Calculations on Sc impurity at the bcc-Mo Σ13(510)[001] STGB (solute at the Mo site with the most free volume, 1 atom per 0.76 nm²) with r2SCAN meta-GGA (remark: this method missed its lab check) yield an E_seg relative to a substitutional site in bulk Mo (negative if bound) of -1.06 eV.